amorphous In-Zn-O with In:Zn = 5:1, O atom (bonded to 2 In and 1 Zn; 2.70 Å from the defect) at interstitial H (charge +1; as a hydroxyl; nearest metals Zn at 2.4 Å, In at 2.6 Å, In at 2.7 Å, In at 3.0 Å and In at 3.1 Å) | HSE06 on r2SCAN geometries (remark: such values missed their lab check; a learned potential made the glass) | quadrupole coupling C_Q of ¹⁷O: 4.91 MHz
amorphous In-Ga-O with In:Ga = 1:2, O atom (bonded to 1 In and 3 Ga; to 1 In and 2 Ga without the defect; 2.77 Å from the defect) at interstitial H (charge -1; as a hydroxyl; nearest metals Ga at 2.4 Å, Ga at 2.6 Å, In at 2.6 Å, Ga at 2.7 Å and In at 3.0 Å) | r²SCAN (remark: such values missed their lab check; a learned potential made the glass; metals trap two of the electrons, and in HSE06 such forms are almost never as stable as charge +1) | quadrupole coupling C_Q of ¹⁷O: -4.17 MHz | field-gradient asymmetry η: 0.84
amorphous In-Zn oxide (In:Zn = 1:1), O atom (bonded to 1 In and 3 Zn at 1.99 to 2.26 Å), defect-free, quenched sample 6 | LAK on r2SCAN geometries (remark: such values missed their lab check; a learned potential made the glass) | quadrupole coupling C_Q of ¹⁷O: 3.86 MHz
amorphous In-Ga-O with In:Ga = 3:1, O atom (bonded to 3 In and 1 Ga at 2.04 to 2.29 Å), undefected host, quenched structure no. 7 | LAK on r2SCAN geometries (remark: such values missed their lab check; a learned potential made the glass) | quadrupole coupling C_Q of ¹⁷O: 3.43 MHz